Simulation summary

Q: What does r2SCAN give for Au3Co2Zr3 (space group P-62m)?
A: The ⟨V_Bader⟩(Zr) is 13.4 Å3, the ⟨V_Bader⟩(Co) is 15.6 Å3 and the ⟨V_Bader⟩(Au) is 22.3 Å3.

Task: estimate the r2SCAN result for CmCoH6 (space group R-3m).
Answer: average Bader volume of Cm 17.9 Å3, ⟨V_Bader⟩(Co) 10.5 Å3 and ⟨V_Bader⟩(H) 5.6 Å3

Q: What does r2SCAN+rVV10 give for Tl4NaCl5 (space group C2/m)?
A: The ⟨V_Bader⟩(Na) is 9.4 Å3, the ⟨V_Bader⟩(Tl) is 31.3 Å3 and the ⟨V_Bader⟩(Cl) is 32.2 Å3.

Task: estimate the r2SCAN result for Sn3InLa4 (space group Pmm2).
Answer: ⟨V_Bader⟩(La) 27.3 Å3, ⟨V_Bader⟩(In) 35.9 Å3 and ⟨V_Bader⟩(Sn) 38.3 Å3

Q: What does r2SCAN+rVV10 give for SnMg3Br8 (space group R-3m)?
A: The ⟨V_Bader⟩(Mg) is 6.1 Å3, the ⟨V_Bader⟩(Sn) is 22.1 Å3 and the ⟨V_Bader⟩(Br) is 37.6 Å3.

Task: estimate the r2SCAN result for CaCo2SiC (space group Cmcm).
Answer: ⟨V_Bader⟩(Ca) 11.4 Å3, ⟨V_Bader⟩(Co) 12.8 Å3, ⟨V_Bader⟩(Si) 15.1 Å3 and ⟨V_Bader⟩(C) 12.5 Å3

Task: estimate the r2SCAN+rVV10 result for TiLi2Rb2Se4 (space group P42/mcm).
Answer: ⟨V_Bader⟩(Rb) 29.2 Å3, ⟨V_Bader⟩(Li) 3.7 Å3, ⟨V_Bader⟩(Ti) 10.8 Å3 and ⟨V_Bader⟩(Se) 43.2 Å3

Q: What does r2SCAN give for Ba2ZrTcO6 (space group Fm-3m)?
A: The ⟨V_Bader⟩(Ba) is 21.6 Å3, the ⟨V_Bader⟩(Zr) is 9.9 Å3, the ⟨V_Bader⟩(Tc) is 10.4 Å3 and the ⟨V_Bader⟩(O) is 12.7 Å3.

Q: What does r2SCAN give for Pt2AuGa (space group P4/mmm)?
A: The ⟨V_Bader⟩(Pt) is 17.5 Å3, the ⟨V_Bader⟩(Au) is 17.1 Å3 and the ⟨V_Bader⟩(Ga) is 9.7 Å3.

Task: estimate the r2SCAN result for Sn4Ni4La3 (space group Immm).
Answer: ⟨V_Bader⟩(La) 23.4 Å3, ⟨V_Bader⟩(Ni) 18.5 Å3 and ⟨V_Bader⟩(Sn) 26.6 Å3

Q: What does r2SCAN+rVV10 give for GaKTe2 (space group C2/c)?
A: The ⟨V_Bader⟩(K) is 23.6 Å3, the ⟨V_Bader⟩(Ga) is 17.5 Å3 and the ⟨V_Bader⟩(Te) is 49.6 Å3.

Q: What does r2SCAN give for thallium diphosphate (space group C2/c)?
A: The ⟨V_Bader⟩(Tl) is 32.6 Å3, the ⟨V_Bader⟩(P) is 3.0 Å3 and the ⟨V_Bader⟩(O) is 16.0 Å3.

Task: estimate the r2SCAN+rVV10 result for Nb2S9 (space group P-1).
Answer: ⟨V_Bader⟩(Nb) 12.0 Å3 and ⟨V_Bader⟩(S) 24.5 Å3

Q: What does r2SCAN+rVV10 give for Hf2Cs3P5S18 (space group Cc)?
A: The ⟨V_Bader⟩(Cs) is 39.4 Å3, the ⟨V_Bader⟩(Hf) is 12.2 Å3, the ⟨V_Bader⟩(P) is 10.0 Å3 and the ⟨V_Bader⟩(S) is 31.3 Å3.

Task: estimate the r2SCAN result for Ga2Mn6CN (space group Fm-3m).
Answer: ⟨V_Bader⟩(Mn) 11.4 Å3, ⟨V_Bader⟩(Ga) 17.9 Å3, ⟨V_Bader⟩(C) 10.0 Å3 and ⟨V_Bader⟩(N) 9.8 Å3

Q: What does r2SCAN give for Au5Sc (space group P-62m)?
A: The ⟨V_Bader⟩(Sc) is 10.2 Å3 and the ⟨V_Bader⟩(Au) is 19.4 Å3.

Q: What does r2SCAN+rVV10 give for Bi2Y6TeSe3 (space group C2/m)?
A: The ⟨V_Bader⟩(Y) is 16.8 Å3, the ⟨V_Bader⟩(Bi) is 41.7 Å3, the ⟨V_Bader⟩(Te) is 40.1 Å3 and the ⟨V_Bader⟩(Se) is 32.8 Å3.

Q: What does r2SCAN+U give for WMnCuO6 (space group P42nm)?
A: The ⟨V_Bader⟩(Cu) is 8.4 Å3, the ⟨V_Bader⟩(Mn) is 6.6 Å3, the ⟨V_Bader⟩(W) is 8.6 Å3 and the ⟨V_Bader⟩(O) is 11.5 Å3.

Q: What does r2SCAN give for PbRhSr (space group C2/m)?
A: The ⟨V_Bader⟩(Sr) is 20.7 Å3, the ⟨V_Bader⟩(Rh) is 25.7 Å3 and the ⟨V_Bader⟩(Pb) is 34.4 Å3.

Q: What does r2SCAN give for Rh12LaB6 (space group R-3m)?
A: The ⟨V_Bader⟩(La) is 20.9 Å3, the ⟨V_Bader⟩(Rh) is 14.5 Å3 and the ⟨V_Bader⟩(B) is 7.4 Å3.

Task: estimate the r2SCAN result for iron palladium (space group Pmma).
Answer: ⟨V_Bader⟩(Fe) 11.0 Å3 and ⟨V_Bader⟩(Pd) 16.5 Å3

Q: What does r2SCAN give for GaIn3Mg12 (space group P4/mmm)?
A: The ⟨V_Bader⟩(Mg) is 10.9 Å3, the ⟨V_Bader⟩(In) is 55.2 Å3 and the ⟨V_Bader⟩(Ga) is 51.1 Å3.

Task: estimate the r2SCAN+rVV10 result for PdBi2F8 (space group C2/m).
Answer: ⟨V_Bader⟩(Bi) 15.3 Å3, ⟨V_Bader⟩(Pd) 15.1 Å3 and ⟨V_Bader⟩(F) 12.0 Å3

Task: estimate the r2SCAN result for Zr3Si (space group Pnma).
Answer: ⟨V_Bader⟩(Zr) 19.5 Å3 and ⟨V_Bader⟩(Si) 25.2 Å3

Task: estimate the r2SCAN result for CuRuNiGe (space group F-43m).
Answer: ⟨V_Bader⟩(Ni) 11.0 Å3, ⟨V_Bader⟩(Ru) 15.2 Å3, ⟨V_Bader⟩(Cu) 10.3 Å3 and ⟨V_Bader⟩(Ge) 12.5 Å3

Q: What does r2SCAN give for Pd3BaGe (space group Imma)?
A: The ⟨V_Bader⟩(Ba) is 26.2 Å3, the ⟨V_Bader⟩(Pd) is 21.7 Å3 and the ⟨V_Bader⟩(Ge) is 17.6 Å3.

Q: What does r2SCAN give for SnCu2O3 (space group Imm2)?
A: The ⟨V_Bader⟩(Cu) is 12.7 Å3, the ⟨V_Bader⟩(Sn) is 13.6 Å3 and the ⟨V_Bader⟩(O) is 13.0 Å3.

Task: estimate the r2SCAN result for La2CaO4 (space group Fd-3m).
Answer: ⟨V_Bader⟩(Ca) 15.5 Å3, ⟨V_Bader⟩(La) 18.9 Å3 and ⟨V_Bader⟩(O) 19.3 Å3

Task: estimate the r2SCAN+rVV10 result for ZnCuCsTe2 (space group Cmme).
Answer: ⟨V_Bader⟩(Cs) 39.1 Å3, ⟨V_Bader⟩(Cu) 21.1 Å3, ⟨V_Bader⟩(Zn) 16.2 Å3 and ⟨V_Bader⟩(Te) 42.6 Å3

Q: What does r2SCAN give for InZnSr2 (space group P4/mmm)?
A: The ⟨V_Bader⟩(Sr) is 22.0 Å3, the ⟨V_Bader⟩(Zn) is 36.8 Å3 and the ⟨V_Bader⟩(In) is 44.8 Å3.

Q: What does r2SCAN give for LaAsSe3 (space group Pnma)?
A: The ⟨V_Bader⟩(La) is 21.6 Å3, the ⟨V_Bader⟩(As) is 17.7 Å3 and the ⟨V_Bader⟩(Se) is 27.8 Å3.

Q: What does r2SCAN+U+rVV10 give for MoHC2O3Cl6 (space group P-1)?
A: The ⟨V_Bader⟩(Mo) is 11.4 Å3, the ⟨V_Bader⟩(H) is 2.1 Å3, the ⟨V_Bader⟩(C) is 5.2 Å3, the ⟨V_Bader⟩(O) is 16.4 Å3 and the ⟨V_Bader⟩(Cl) is 29.7 Å3.